Simulation summary

- one excess Na atom in methyl-terminated silicate glass (SiCOH) having 2 methyl groups per 3 Si atoms, charge: +1, configurational average over supercells: RPA on r2SCAN's orbitals (remark: not checked against measurements; the glass is a bond-switching model; from 1 of 4 cells) change from r2SCAN in the barrier to migrate 10 Å from its lowest site -0.02 eV